Calculated properties

crystal; space group; method; result
Mg4Rh3Ag; I4/mmm; r2SCAN meta-GGA; ρλ along the worst axis 16.8 ×10⁻¹⁶ Ω m²
CsCaMnBr₅; C2/c; r²SCAN+U+rVV10; theoretical energy gap 4.61 eV